Calculations on Lu2RhCoC2 in Pmmm (-1.5% biaxial strain parallel to (100)) with PET-OMat-S (machine-learned potential) yield an E_strained − E_unstrained of 7.548 meV/atom and a mean biaxial stress (tension positive) of -5.622 GPa.
Calculations on Ba2ScVN4 in P4mm (-3.6% biaxial strain parallel to (100)) with PET-OMAD-S (machine-learned potential) yield an E_strained − E_unstrained of 14.81 meV/atom and a mean biaxial stress (tension positive) of -4.682 GPa.
With PET-OMat-S (machine-learned potential), we obtain for pyrite-type CdSe2 in Pa-3 (+2% biaxial strain in the (001) plane, other dimensions held) an E_strained − E_unstrained of 5.925 meV/atom and a mean biaxial stress (tension positive) of 1.735 GPa.
Calculations on 3R-MoSSe in R3m (+1% uniaxial strain along [11-20]) with vdW-DF2 yield an E_strained − E_unstrained of 1.080 meV/atom and a σ_uniaxial (tensile > 0) of 1.317 GPa.
Calculations on P-copper tungsten sulfide (+3% biaxial (001) strain at constant perpendicular cell length) with rev-vdW-DF2 yield an E_strained − E_unstrained of 14.05 meV/atom and a mean biaxial stress (tension positive) of 3.177 GPa.
Calculations on Li2TaNbO6 in R-3 (-2% uniaxial strain along [1-100]) with SevenNet-0 (machine-learned potential) yield an E_strained − E_unstrained of 2.541 meV/atom and a σ_uniaxial (tensile > 0) of -3.726 GPa.
With PBE, we obtain for V2SiN2S2 in P-6m2 (-0.8% biaxial strain parallel to (0001)) an E_strained − E_unstrained of 2.421 meV/atom and a mean biaxial stress (tension positive) of -4.032 GPa.
Calculations on Hf3NbO8 in Pmm2 ([001] axis strained uniaxially by -0.75%) with PBE yield an E_strained − E_unstrained of 0.604 meV/atom and a σ_uniaxial (tensile > 0) of -1.889 GPa.
Calculations on YLuO3 in P3m1 (+3.6% biaxial strain parallel to (0001)) with revTPSS yield an E_strained − E_unstrained of 27.66 meV/atom and a mean biaxial stress (tension positive) of 9.034 GPa.
Calculations on Zr2WGe6 in C222 (under +1.5% shear between [100] and [010]) with PET-OMat-S (machine-learned potential) yield an E_strained − E_unstrained of 1.060 meV/atom and a shearing stress of 1.310 GPa.
With MACE-MPA-0 (machine-learned potential), we obtain for Zr2FeBiTe2 in P-4m2 (+3% biaxial strain in the (001) plane, other dimensions held) an E_strained − E_unstrained of 20.44 meV/atom and a mean biaxial stress (tension positive) of 4.373 GPa.
With rev-vdW-DF2, we obtain for MoSeTe in P-6m2 (+3.6% shear strain between [11-20] and [1-100]) an E_strained − E_unstrained of 5.275 meV/atom and a shearing stress of 2.031 GPa.
With PBE+D3, we obtain for SnNCl in P3m1 (-2% uniaxial strain along [1-100]) an E_strained − E_unstrained of 3.068 meV/atom and a σ_uniaxial (tensile > 0) of -2.531 GPa.
With PBEsol, we obtain for Sc2GaAlO6 in R3 (under +2.25% shear between [0001] and [1-100]) an E_strained − E_unstrained of 1.564 meV/atom and a shearing stress of 2.148 GPa.
With PET-OMAD-S (machine-learned potential), we obtain for PtZnAl4 in I422 (-1.6% uniaxial strain along [001]) an E_strained − E_unstrained of 1.699 meV/atom and a σ_uniaxial (tensile > 0) of -2.271 GPa.
With MACE-MPA-0 (machine-learned potential), we obtain for Au5Cu3Sn8 in C2/m (-1.5% biaxial strain parallel to (001)) an E_strained − E_unstrained of 2.453 meV/atom and a mean biaxial stress (tension positive) of -1.193 GPa.